1. Cu₃Ni(110) surface [P4/mmm], 8.8 Å thick film: GGA-PBEsol WF 4.9 eV
2. MgCaBa₃(001) surface [Cmcm], 6.2 Å thick film: GGA-PBEsol WF 2.5 eV
3. MoRuGe, (11-20) film, about 8 Å thick (on the ordered crystal's own axes), with Co for the outermost Ru: HSE WF 4.5 eV
4. NbNiSn [F-43m], (110) surface, 12.6 Å film: HSE WF 4.6 eV
5. Zn₂Ba₃Ge₄, (110)-oriented slab, approximately 8 Å thick, indexed in the unit cell of the ordered structure: AM05 (remark: doubtful) WF 2.6 eV
6. rhombohedral Ni₃Se₂(101̄0) surface, 5.1 Å thick film: r²SCAN WF 4.9 eV
7. MnRaSbF(100) surface [P4/nmm], 4.5 Å thick film: HSE (remark: not the ground state) WF 3.2 eV
8. Sn₂ZrS₂Se₄, point defect P_{Se} (site 4 of 4) in a sheet, site fraction 1/12: SCAN+rVV10 (remark: doubtful) WF 6.4 eV
9. Fe₂VNb(110) surface [P4/mmm], 7.9 Å thick film: DFT-LDA (remark: doubtful) WF 4.4 eV
10. Sn₂Ni₃(101̄1) surface [R3̄m], 4.4 Å thick film: HISS WF 4.6 eV
11. Ni₃Pd(101̄0) surface [R3̄m], 5.9 Å thick film: SOGGA WF 4.8 eV
12. SnZr₂(101) surface [I4/mcm], 6.6 Å thick film: HISS WF 3.5 eV
13. L12 Ir₃Ti(311) surface, 5.8 Å thick film: r²SCAN+SOC WF 4.6 eV
14. Zr₃MgN₄(100) surface [I4/mmm], 4.5 Å thick film: GGA-PBEsol WF 2.1 eV
15. Ta3WSe8 [Cm], sheet, 2 layers: r²SCAN WF 5.5 eV
16. Sb₅Se₅S₂(100) surface [C2/m], 6.6 Å thick film: HSEsol WF 5.1 eV
17. Sn₃RuLa(100) surface [I4mm], 4.7 Å thick film: GGA-PBEsol WF 4.0 eV
18. SnVS₄(110) surface [Imma], 7.4 Å thick film: GGA-PBEsol WF 5.6 eV
19. AuAsTe(001) surface [C2/m], 13.1 Å thick film: SCAN+rVV10 WF 4.7 eV
20. Al₃Ni₂CoZr₃, (101̄0)-oriented slab, thickness ≈ 12 Å, indices referred to the ordered cell, Pt substituted for the outermost Ni: HSE WF 3.9 eV
21. InCu₃(100) surface [I4/mmm], 9.5 Å thick film: BEEF-vdW WF 4.5 eV
22. AgPtLa₂Mg₄(010) surface [Amm2], 11.0 Å thick film: HSE WF 3.2 eV
23. Cu₉Ag(101) surface [P4/mmm], 10.2 Å thick film: GGA-PBEsol WF 4.6 eV
24. pyrite PdN₂(001) surface, 7.3 Å thick film: r²SCAN (remark: doubtful) WF 3.9 eV
25. NiCo₄Ru(110) surface [Amm2], 6.4 Å thick film: r²SCAN WF 4.5 eV
26. WNiP₂(101̄0) surface [P6₃/mmc], 8.6 Å thick film: GGA-PBEsol WF 5.1 eV
27. HfZrCu3 [Cmcm], (001) surface, 8.4 Å film: optB88-vdW WF 4.3 eV
28. InAg₂Au₆(001) surface [C2/m], 8.2 Å thick film: r²SCAN+SOC WF 5.0 eV
29. In₃Au₂IrY₃(101̄0) surface [P6̄2m], 13.2 Å thick film: GGA-PBEsol WF 3.5 eV
30. Ti2CSb [P63/mmc], (10-10) surface, 8.3 Å film: HSE WF 3.4 eV
31. GeSbTe3, As substituting for Ge in a sheet, 25% As: DFT-LDA (remark: doubtful) WF 5.0 eV
32. Ni3Sn [P63/mmc], (10-10) surface, 13.6 Å film: WC WF 4.4 eV